{"formula": "5-layer stack of MoS2 in AbA BcB AbA BaB CbC stacking", "case": "stacking notation starts at the bottom, capitals mark anions", "xc": "HSE06 on r²SCAN+rVV10 geometries", "remark": "not checked against measurements", "conduction band edge at K with respect to the vacuum level above the slab [eV]": -4.214, "projected weight of the lowest-energy conduction band state on layer 1 from the bottom [%]": 0.00, "projected weight of the lowest-energy conduction band state on layer 2 from the bottom [%]": 0.00, "projected weight of the lowest-energy conduction band state on layer 3 from the bottom [%]": 0.00, "projected weight of the lowest-energy conduction band state on layer 4 from the bottom [%]": 0.00, "projected weight of the lowest-energy conduction band state on layer 5 from the bottom [%]": 100}
{"formula": "a 5-layer stack of WSe2 in AbA CaC BcB AbA BaB stacking", "case": "sites lettered from the bottom, anions in capitals", "xc": "rev-vdW-DF2 with spin-orbit coupling", "remark": "not checked against measurements", "conduction-band minimum (CBM) located 0.56 of the way from Γ to K, measured from the upper-surface vacuum level [eV]": -4.074, "projected weight of the lowest-energy conduction band state on layer 1 from the bottom [%]": 2, "projected weight of the lowest-energy conduction band state on layer 2 from the bottom [%]": 12, "projected weight of the lowest-energy conduction band state on layer 3 from the bottom [%]": 31, "projected weight of the lowest-energy conduction band state on layer 4 from the bottom [%]": 44, "projected weight of the lowest-energy conduction band state on layer 5 from the bottom [%]": 11}
{"formula": "5-layer stack of BN in Ab Ca Bc Cb Ba stacking", "case": "stacking notation starts at the bottom, capitals mark anions", "xc": "rev-vdW-DF2 with spin-orbit coupling", "remark": "not checked against measurements", "M-valley conduction band edge Ec relative to the vacuum level on the upper side [eV]": -1.733, "projected weight of the lowest-energy conduction band state on layer 1 from the bottom [%]": 33, "projected weight of the lowest-energy conduction band state on layer 2 from the bottom [%]": 35, "projected weight of the lowest-energy conduction band state on layer 3 from the bottom [%]": 23, "projected weight of the lowest-energy conduction band state on layer 4 from the bottom [%]": 8, "projected weight of the lowest-energy conduction band state on layer 5 from the bottom [%]": 1}
{"formula": "5L WS2 (AbA BcB AbA BaB AcA)", "case": "stacking notation starts at the bottom, capitals mark anions", "xc": "HSE06 on r²SCAN+rVV10 geometries", "remark": "not checked against measurements", "conduction-band minimum (CBM) located 0.53 of the way from Γ to K, measured from the upper-surface vacuum level [eV]": -3.858, "projected weight of the lowest-energy conduction band state on layer 1 from the bottom [%]": 6, "projected weight of the lowest-energy conduction band state on layer 2 from the bottom [%]": 16, "projected weight of the lowest-energy conduction band state on layer 3 from the bottom [%]": 38, "projected weight of the lowest-energy conduction band state on layer 4 from the bottom [%]": 32, "projected weight of the lowest-energy conduction band state on layer 5 from the bottom [%]": 8}